formula; space group; case; functional; remark; result
hexagonal La2O3; P-3m1, no. 164; Mn-for-La substitution (Mn_La), spin-3/2 center with charge +1, near-Cs symmetry; r2SCAN on HSE06 geometries; this charge is never the stable one; "net spin on all the La atoms 0.04 electrons; net spin on all the Mn atoms 2.65 electrons; net spin on all the O atoms 0.31 electrons"
monoclinic ZrO2; P21/c; La on Zr's site next to Si on Zr's site, charge 0, spin 1/2, about C1 symmetry; HSE06 hybrid DFT; a lower, rearranged state exists; "net spin on all the La atoms 0.01 electrons; net spin on all the O atoms 1.02 electrons; net spin on all the Si atoms 0.00 electrons; net spin on all the Zr atoms -0.02 electrons"